Cd$_{6}$TiO$_{8}$ (space group Fm$\bar{3}$m)
functional: DFT-HSE06
ρ: 6.954 g/cm³
avg. NN distance r$_{NN}$: 2.172 Å
a-axis lattice constant: 9.330 Å
⟨d⟩ from the Cd site to its 6 NNs: 2.349 Å

Ba$_{3}$SrPd$_{2}$O$_{6}$ (space group C2)
functional: MACE-MPA-0 (machine-learned potential)
bulk modulus K: 78 GPa